Computed values

crystal, symmetry, case, method, remark, result
hexagonal La2O3, P-3m1, "Al on La's site next to a vacancy of O, charge -1, spin 1/2, on the O site with 4 La at a mean 2.39 Å, about Cs symmetry, nucleus: O with 4 La at 2.33 to 2.43 Å, 2.43 Å from the atom with the most spin, mean of 2 alike", r²SCAN on HSE06 geometries, -, nuclear quadrupole coupling constant of ¹⁷O 0.95 MHz; net spin within the atom's Voronoi cell 0.073 electrons
sublimation 1/2 Al2(C7H17N2O)2(Me)4(s) → AlC9H23N2O(g) (C7H17N2O has SMILES CN(C)CC([O-])CN(C)C), -, "molecular crystal (P-1, 1 f.u. per primitive cell), hypothetical In-analogue packing, disordered crystal modelled with a single ordered arrangement", rev-vdW-DF2, this method missed its lab check on differences between like compounds, zero-point energy difference (gas − solid) -5.4 kJ mol⁻¹